Calculated properties

At the r2SCAN+rVV10 level, the reaction Si-C + H2S → Si-SH + H-C of one molecule with one Si-C bond in a-SiC:H with 42 at.% H (modeled as Si40C44H60) (single typical site, bond length 1.88 Å, first shell of target Si: 4 C, of leaving C: 2 H and 2 Si, angles to the bond at C: 107°, 108°, 111°) (remark: the glass is a bond-switching model) shows a zero-point correction to the energy of the molecule beside the bond before it reacts (relative to the free gas and the empty glass) of 0.06 eV, a zero-point correction to the transition-state energy (relative to the free gas and the empty glass) of 0.10 eV and a zero-point correction to the reaction energy (from the free gas and the empty glass) of 0.22 eV.
At the r2SCAN+rVV10 level, the reaction Ta-O + HBr → Ta-Br + H-O of one molecule with one Ta-O bond in amorphous Ta2O5 network (one representative site, d(Ta–O) = 1.93 Å, ∠Ta–O–Ta = 135°, attacked Ta bound to 5 O, leaving O to 2 Ta) (remark: a learned potential made the glass; other bonds change too; includes a lasting rearrangement of the glass) shows a zero-point correction to the energy of the molecule beside the bond before it reacts (relative to the free gas and the empty glass) of 0.07 eV.